formula, space group, functional, remark, result
Ca3Mg2In3, Immm, DFT-r2SCAN, -, ε′(633 nm) -7.6; imaginary part of the dielectric function at 633 nm 24
Ba9In4H, "I4/m, no. 87", DFT-r2SCAN, -, Bader partial charge averaged over Ba sites 0.98 e; Bader partial charge averaged over In sites -2.02 e; Bader partial charge averaged over H sites -0.79 e
ZrTiN, "Pmmn, no. 59", DFT-r2SCAN, -, width of the energy range where the principal components of Re ε differ in sign 0.00 eV; interband ε2 averaged over 800–2500 nm 25
Ca2CrReO6, P21/c, r2SCAN+U, -, nearest-neighbour Re–O distance 1.93 Å; nearest-neighbour Cr–O distance 1.97 Å; nearest-neighbour Ca–O distance 2.34 Å
Sn4SbSeS2, P2/m, r2SCAN+rVV10, -, occupied Sb 5p band center relative to the Fermi level -2.86 eV; electron occupation of the 4p subshell per selenium atom 4.5; occupied Se 4p band center relative to the Fermi level -3.33 eV; electron occupation of the 3p subshell per sulfur atom 4.5; occupied S 3p band center relative to the Fermi level -3.62 eV
CaLaAgFeO6, Pc, r2SCAN+U, -, electron occupation of the 4d subshell per silver atom 9.1; occupied Ag 4d band center relative to the valence band maximum -4.08 eV; electron occupation of the 5d subshell per lanthanum atom 1.1; occupied La 5d band center relative to the valence band maximum -2.64 eV; electron occupation of the 4f subshell per lanthanum atom 0.2; occupied La 4f band center relative to the valence band maximum -1.62 eV
FeCo6Ge3, "P2_1/m, no. 11", DFT-r2SCAN, -, V/N 11.7 Å3/atom
ScVAs, "Pnma, no. 62", DFT-r2SCAN, -, Sc 3d projected DOS at the Fermi level (states/eV per Sc atom) 0.61; V 3d projected DOS at the Fermi level (states/eV per V atom) 0.78; As 4s projected DOS at the Fermi level (states/eV per As atom) 0.006; As 4p projected DOS at the Fermi level (states/eV per As atom) 0.056
Cs3HF2, "I4/mmm, no. 139", r2SCAN+rVV10, -, avg. Bader vol. (Cs) 37.1 Å³; avg. Bader vol. (H) 16.7 Å³; avg. Bader vol. (F) 18.1 Å³
K2BaFeO4, I-4, r2SCAN+U, -, electron occupation of the 3p subshell per potassium atom 6.0; occupied K 3p band center relative to the valence band maximum -12.48 eV; electron occupation of the 5p subshell per barium atom 5.8; occupied Ba 5p band center relative to the valence band maximum -10.73 eV; electron occupation of the 3d subshell per iron atom 5.7; occupied Fe 3d band center relative to the valence band maximum -4.57 eV
SrPdGa, "P6_3/mmc, no. 194", DFT-r2SCAN, -, principal EFG component Vzz at the Sr site -4.08 ×10²¹ V/m²; quadrupole asymmetry parameter for strontium 0.00; abs(CQ) for Sr 30.1 MHz; highest Sr NQR frequency 5.02 MHz; principal EFG component Vzz at the Pd site 5.89 ×10²¹ V/m²; quadrupole asymmetry parameter for palladium 0.00
SrAu2GaSn, "P4/nmm, no. 129", DFT-r2SCAN, -, principal EFG component Vzz at the Sr site 1.32 ×10²¹ V/m²; quadrupole asymmetry parameter for strontium 0.00; abs(CQ) for Sr 9.75 MHz; highest Sr NQR frequency 1.62 MHz; principal EFG component Vzz at the Ga site -2.51 ×10²¹ V/m²; quadrupole asymmetry parameter for gallium 0.00
Mg14FeCrO16, Pmmm, r2SCAN+U, -, formation energy relative to the convex hull 58 meV atom⁻¹; calculated density 3.86 g/cm3
LaCeSe3, Pnma, r2SCAN+rVV10, -, Bader partial charge averaged over La sites 1.83 e; Bader partial charge averaged over Ce sites 1.80 e; Bader partial charge averaged over Se sites -1.21 e
Sc4Ni2IrCu, "R-3m, no. 166", DFT-r2SCAN, "metallic, and in good metals electrons carry most of the heat", K/G 2.18; speed of longitudinal sound waves 5.28 km/s; transverse wave speed cT 2.82 km/s; mean acoustic wave velocity 3.15 km/s; Debye temperature TD 370 K; minimum lattice thermal conductivity κ_min 0.95 W/m·K
CsSrPuBr6, "P-31c, no. 163", r2SCAN+rVV10 shifted to the HSE06 gap, -, long-wavelength index of refraction 1.63; ion-clamped dielectric constant 2.65; refractive index at 589 nm 1.65; Δn(λ → ∞) 0.011; birefringence at 589 nm 0.012; Abbe no. 46
C2H18CoN2O12S2, "P-1, no. 2", r2SCAN+U+rVV10 shifted to the HSE06 gap, -, index of refraction at 21° to the b-axis for a wavelength of 589 nm 1.56; refractive index at 589 nm in a direction 44° from the a axis 1.57; refractive index at 589 nm at 30° to the c axis 1.58
Sc2Co, "I4/mmm, no. 139", DFT-r2SCAN, -, ε′(633 nm) 2.8; imaginary part of the dielectric function at 633 nm 20
AgAlTeSe, "Cc, no. 9", r2SCAN+rVV10, -, electron occupation of the 4d subshell per silver atom 9.9; occupied Ag 4d band center relative to the valence band maximum -3.40 eV; electron occupation of the 3p subshell per aluminum atom 1.7; electron occupation of the 5s subshell per tellurium atom 1.7; occupied Te 5s band center relative to the valence band maximum -11.14 eV; electron occupation of the 5p subshell per tellurium atom 4.6
Zr8C4N3, C2/m, DFT-r2SCAN, -, electronic DOS at the Fermi energy 0.24 per eV per atom
Nd3FeGaS7, "P6_3, no. 173", DFT-r2SCAN, -, electron effective mass along c 2.0 m₀
Li2Sr4Si4ON8, "P4/mnc, no. 128", DFT-r2SCAN, -, nearest-neighbour Si–N distance 1.72 Å; nearest-neighbour Li–O distance 1.77 Å; nearest-neighbour Sr–O distance 2.53 Å
TiTa5Mn4, P4/mmm, DFT-r2SCAN, -, Bader partial charge averaged over Ti sites 0.95 e; Bader partial charge averaged over Ta sites 0.40 e; Bader partial charge averaged over Mn sites -0.74 e
Na3TcN3, "P2_1/c, no. 14", DFT-r2SCAN, -, electron occupation of the 4d subshell per technetium atom 4.8; occupied Tc 4d band center relative to the valence band maximum -4.46 eV; electron occupation of the 2p subshell per nitrogen atom 4.2; occupied N 2p band center relative to the valence band maximum -2.90 eV
Fr3AgF6, "C2/m, no. 12", DFT-r2SCAN, -, formation energy -2.27 eV/atom
BaSrF4, I41/amd, DFT-r2SCAN, -, linear pressure coefficient of Eg 61.7 meV/GPa; calculated volume deformation potential of the band gap aV -4.13 eV; calculated rate of change of the minimum vertical gap with the natural logarithm of volume -5.18 eV; hydrostatic bulk modulus 66.9 GPa
Cs5AuBr4, "I4/mmm, no. 139", r2SCAN+rVV10, -, V/N 46.8 Å3/atom
RbKIn2Te4, I422, r2SCAN+rVV10, -, Bader partial charge averaged over Rb sites 0.77 e; Bader partial charge averaged over K sites 0.81 e; Bader partial charge averaged over In sites 0.83 e; Bader partial charge averaged over Te sites -0.81 e
CaAgIn5, "P4/mmm, no. 123", DFT-r2SCAN, "metallic, and in good metals electrons carry most of the heat", electronic contribution to the thermal conductivity at room temperature (Wiedemann–Franz law) 40 W/m·K; K/G 3.03; speed of longitudinal sound waves 3.19 km/s; transverse wave speed cT 1.53 km/s; mean acoustic wave velocity 1.72 km/s; Debye temperature TD 175 K; minimum lattice thermal conductivity κ_min 0.41 W/m·K
Hg4BeSe5, "I-4, no. 82", r2SCAN+rVV10, -, C16 6.9 GPa
SrCaCu2, Amm2, DFT-r2SCAN, -, shortest Cu–Cu distance 2.46 Å; nearest-neighbour Ca–Cu distance 2.98 Å; nearest-neighbour Sr–Cu distance 3.14 Å
Gd2InGe2, "P4/mbm, no. 127", DFT-r2SCAN, -, bulk modulus 69 GPa